Calculated properties

We ran RPBE//rev-vdW-DF2 on the surface reaction CHCHCHC(ads) + O(ads) → CCHCHC(ads) + OH(ads) on Rh(111) (remark: not checked against measurements) and found that its reaction energy at infinite separation of the adsorbed species is 0.07 eV. We ran rev-vdW-DF2 on cleavage of bromine from surface-bound SiBr2Cl2, with SiBrCl2 and Br both staying adsorbed, on tetragonal MoSi2(112) terminated by silicon (remark: not checked against measurements) and found that its reaction energy at infinite separation of the adsorbed species is -1.55 eV. We ran rev-vdW-DF2 on the reaction Ru(CH3C(O)CC(CH3)O)(acac)(CO)2* → Ru(acac)(CO)2* + CH3C(O)CC(CH3)O* on Ru/Si-terminated CsCl-type RuSi(110) (acac: acetylacetonate) (remark: this method puts whole depositions too far uphill) and found that its reaction energy at infinite separation of the adsorbed species is -1.03 eV. When the decomposition step of surface-bound cyclic C(CH)CHCHCHCHCH to cyclic C(C)CHCHCHCHCH plus adsorbed H on Mo(110) is calculated with r²SCAN+rVV10//rev-vdW-DF2 (remark: not checked against measurements), the reaction energy at infinite separation of the adsorbed species is -0.30 eV. We ran RPBE//rev-vdW-DF2 on the reaction AlH(Me-amd)* → Al(Me-amd)* + H* on Al/Ir-terminated IrAl(110) (Me-amd: N,N'-dimethylacetamidinate) (remark: this method puts whole depositions too far uphill; a bond is so stretched that an adsorbate may be little more than its pieces) and found that its reaction energy at infinite separation of the adsorbed species is -0.03 eV. When the reaction Ru(CH3)Cp(CO)2* → Ru(cyclo[CCHCHCHCH])(CH3)(CO)2* + H* on Ru(0001) is calculated with r²SCAN+rVV10//rev-vdW-DF2 (remark: this method puts whole depositions too far uphill), the reaction energy at infinite separation of the adsorbed species is -1.60 eV. We ran optB88-vdW//rev-vdW-DF2 on the reaction Ti(CH3CH(CH3)O)2(NH)* → Ti(CH3CH(CH3)O)(NH)* + CH3CH(CH3)O* on N/Ti-terminated TiN(100) (remark: this method puts whole depositions too far uphill) and found that its reaction energy at infinite separation of the adsorbed species is 1.13 eV. When the reaction H* + H* → H2(g) (recombinative desorption) at the two atoms of one dimer (Si-H and Si-H) on H-covered Si0.75Ge0.25(001)-2×1 (2.41 nm² cell) is calculated with RPBE//r²SCAN+rVV10 (remark: not checked against measurements; one random arrangement of the alloy), the net reaction energy to the desorbed, separated products is 1.80 eV, the surface reaction energy excluding product desorption is 1.82 eV and the ΔE_des of the gaseous product is -0.02 eV. We ran RPBE//rev-vdW-DF2 on the surface reaction CHCHCHCCHCHO(ads) + O(ads) → CHCHCHCCHCO(ads) + OH(ads) on Ir(111) (remark: not checked against measurements) and found that its reaction energy at infinite separation of the adsorbed species is -0.19 eV. When the reaction O-H* + O-Ru(C5H5)* → (O)2Ru* + CpH (later ligand exchange; following O-H* + RuCp2 → O-Ru(C5H5)* + CpH; the grafted Ru is bonded to one O and one OH of the surface) on amorphous SiO2 with 4.1 OH/nm² (1.45 nm² cell) is calculated with ωB97M-V//r²SCAN+rVV10 (remark: not checked against measurements; one patch of a glass that a learned potential made), the reaction energy to the separated products at the best site found is 3.51 eV. When the surface reaction SiH2CH3_ads → SiHCH3_ads + H_ads on CoSi2(110), Co/Si termination is calculated with rev-vdW-DF2 (remark: not checked against measurements), the reaction energy at infinite separation of the adsorbed species is 0.00 eV. When the reaction O-H* + AlMe2(OiPr) → O-AlMe2* + iPrOH (AlMe2(OiPr) = isopropoxodimethylaluminium) at a full inhibitor layer of aniline (bound by aniline + OH* → C6H6N* + H2O; 4.5 per nm²), less one molecule per cell, on amorphous Al2O3 with 7.2 OH per nm² (1.11 nm² cell) is calculated with r²SCAN+rVV10 (remark: not checked against measurements; one patch of a glass that a learned potential made; the slab has a lower form), the reaction energy before product desorption, relative to the separated reactants is -0.94 eV and the E(separated products) − E(separated reactants) is 0.14 eV. We ran rev-vdW-DF2 on the splitting of Al(CH3)3Br* into Al(CH3)2Br* and CH3* on the Al3Ta(110) surface with aluminum as the outermost layer (remark: this method puts whole depositions too far uphill) and found that its reaction energy at infinite separation of the adsorbed species is -0.62 eV. When the reaction Ge2H6(g) → GeH3* + GeH3* (dissociative adsorption) at two bonded surface atoms (bare Ge and bare Ge) on H-terminated Si(110) except at the reaction site (1.25 nm² cell) is calculated with HSE06-D3(BJ)//r²SCAN+rVV10 (remark: not checked against measurements; other bonds change too; the product isn't quite the equation's), the E_rxn (product vs. separated reactants) is -0.78 eV. We ran optB88-vdW//rev-vdW-DF2 on the reaction Ta(CH3OH)N* → TaN* + CH3OH* on N-terminated ε-TaN(10-11) (remark: this method puts whole depositions too far uphill) and found that its reaction energy at infinite separation of the adsorbed species is -0.11 eV. We ran optB88-vdW//r²SCAN+rVV10 on the reaction C4H9S* + H2O → BuSH + OH* at a full inhibitor layer of butanethiol (bound by BuSH → C4H9S* + ½ H2; 6.1 per nm²) on pristine Cu(111) (1.48 nm² cell) (remark: r2SCAN+rVV10 missed its lab check on layers' densities and losses) and found that its reaction energy before product desorption, relative to the separated reactants is 0.78 eV, its E(separated products) − E(separated reactants) is 1.76 eV, its reaction energy from the separated reactants to the separated products, with the surface annealed is 1.52 eV and its gaseous product desorption energy is 0.98 eV. When the reaction NbCl2* → NbCl* + Cl* on Si-terminated NbSi2(10-12) is calculated with r²SCAN+rVV10//rev-vdW-DF2 (remark: this method puts whole depositions too far uphill; the surface itself rearranges), the reaction energy at infinite separation of the adsorbed species is -0.27 eV. We ran RPBE//r²SCAN+rVV10 on the reaction CH3* + H* → CH4(g) (recombinative desorption) at two neighbouring top atoms (Ge-CH3 and Ge-H) on H-terminated Ge(111) except at the reaction site (1.25 nm² cell) (remark: not checked against measurements) and found that its net reaction energy to the desorbed, separated products is 0.57 eV, its surface reaction energy excluding product desorption is 0.65 eV and its ΔE_des of the gaseous product is -0.08 eV. We ran r²SCAN+rVV10 on the reaction Ru(tmm)(CO)3 → Ru(tmm)(CO)2* + CO (Ru(tmm)(CO)3 = tricarbonyl(trimethylenemethane)ruthenium) on amorphous Ta2O5 with 4.7 OH/nm² (1.27 nm² cell) (remark: not checked against measurements; one patch of a glass that a learned potential made; the slab has a lower form) and found that its reaction energy before product desorption, relative to the separated reactants is 0.12 eV, its E(separated products) − E(separated reactants) is 0.40 eV and its gaseous product desorption energy is 0.27 eV. We ran optB88-vdW//rev-vdW-DF2 on the reaction iPr-amd* → CH3CH(CH3)NC(CH3)NC(CH3)CH3* + H* on Co/Si-terminated CoSi(100) (iPr-amd: N,N'-diisopropylacetamidinate) (remark: not checked against measurements) and found that its reaction energy at infinite separation of the adsorbed species is 0.37 eV. When Al(N(CH3)2)Cl_ads → Al(N(CH3)2)_ads + Cl_ads on Al3Ti(110) (Al termination) is calculated with RPBE//rev-vdW-DF2 (remark: this method puts whole depositions too far uphill), the reaction energy at infinite separation of the adsorbed species is 0.90 eV. When the reaction NH2* + HexSH → C6H13S* + NH3 (HexSH = hexanethiol) on amorphous Si3N4 with surface densities of 4.3 NH2 and 4.3 NH per nm² (1.16 nm² cell) is calculated with optB88-vdW//r²SCAN+rVV10 (remark: not checked against measurements; its edge-sharing tetrahedra may be unusually reactive; one patch of a glass that a learned potential made; the gaseous product is hardly bound there; the slab has a lower form), the reaction energy before product desorption, relative to the separated reactants is -0.30 eV. We ran RPBE//rev-vdW-DF2 on the elementary step CH3CH2CH2* → CH3CHCH2* + H* on the Si-terminated (011) surface of MnP-type RhSi (axes b < a < c) (remark: not checked against measurements) and found that its reaction energy at infinite separation of the adsorbed species is 0.66 eV. We ran RPBE//r²SCAN+rVV10 on the etch step *WF2 + *F → WF3(g) (the W is an adatom, and takes F from the terrace) on W(110) with 0.9×10¹⁴ F/cm² on its terrace (1.13 nm² cell) (remark: not checked against measurements) and found that its reaction energy excluding product desorption is -0.14 eV. We ran rev-vdW-DF2//r²SCAN+rVV10 on the ligand transfer O* + SOCl2 → O-SOCl* + Cl*, which hands Cl to a top In atom (originally bonded to 5 O) on clean (111) surface of bixbyite In2O3 (1.78 nm² cell) (remark: not checked against measurements; the ligand ends on another atom) and found that its product energy with respect to the separated reactants is -2.14 eV and its ΔE (separated reactants → product, best site) is -2.34 eV. When the reaction Si-CH3 + HF → Si-F + CH4 of one molecule with one Si-CH3 bond in methyl-terminated OSG (SiCOH) with Me/Si ≈ 0.67 (Si27C18O45H54 cell) (at one 1.84 Å bond picked for a low product, with the attacked Si bonded to 3 O and 1 C, and the leaving C to 3 H and 1 Si at angles of 107°, 112° and 113° to the bond) is calculated with r²SCAN on r²SCAN+rVV10 geometries (remark: the same calculation in r2SCAN+rVV10 missed its lab check on reaction energies; the glass is a bond-switching model), the overall reaction energy from the separated molecule and glass to the reacted glass and gaseous by-product (negative if exothermic) is -1.86 eV. We ran RPBE//rev-vdW-DF2 on bond cleavage in SiHOCH3* to yield CH3O* and SiH* on the Si-terminated HfSi(210) slab (bulk cell with b < c < a) (remark: not checked against measurements) and found that its reaction energy at infinite separation of the adsorbed species is -0.05 eV. We ran RPBE//rev-vdW-DF2 on the reaction Cu(CF3C(O)CC(CF3)O)(cod)* → Cu(cod)* + CF3C(O)CC(CF3)O* on Al-terminated θ-CuAl2(001) (cod: 1,5-cyclooctadiene) (remark: this method puts whole depositions too far uphill) and found that its reaction energy at infinite separation of the adsorbed species is -1.07 eV. We ran ωB97M-V//r²SCAN+rVV10 on the etch step (*Si)Ge(OH)3 → *Si(OH) + Ge(OH)2(g) (Ge(OH)2 leaving) on Si(111) with one H bonded to every outermost Si atom (1.15 nm² cell) (remark: not checked against measurements) and found that its reaction energy excluding product desorption is -0.08 eV. We ran HSE06-D3(BJ)//r²SCAN+rVV10 on the reaction MoCl5 → MoCl4* + Cl* at a full inhibitor layer of acetylacetone (enol) (bound by Hacac + OH* → C5H7O2* + H2O; 2.0 per nm²) on amorphous TiO2 with 4.1 OH/nm² (1.46 nm² cell) (remark: not checked against measurements; in the adsorbed product the ligand only bridges to the surface; one patch of a glass that a learned potential made) and found that its reaction energy before product desorption, relative to the separated reactants is -1.42 eV. We ran r²SCAN+rVV10 on the reaction O-H* + Ru(EtCp)2 → O-Ru(EtCp)* + EtCpH (Ru(EtCp)2 = bis(ethylcyclopentadienyl)ruthenium) at a full inhibitor layer of butanal (bound by butanal + H* → C4H9O*; 3.0 per nm²), less one molecule per cell, on hydroxylated monoclinic ZrO2(-111) with 4.5 bridging OH nm⁻² (1.33 nm² cell) (remark: not checked against measurements; the separated products may be too high) and found that its E(separated products) − E(separated reactants) is 1.57 eV. When the ligand transfer F* + SiCl2(CH3)2 → Cl* + SiFCl(CH3)2, which hands Cl to a top Hf atom (originally bonded to 5 F and 3 O) on fluorinated (-111) surface of monoclinic HfO2 with 18.3 F atoms per nm² (1.31 nm² cell) is calculated with HSE06-D3(BJ)//r²SCAN+rVV10 (remark: not checked against measurements; the ligand ends on another atom; the starting site has a lower form; the surface is metastable, as it has a lower form), the energy of reaction between the separated reactants and the separated products is -0.12 eV.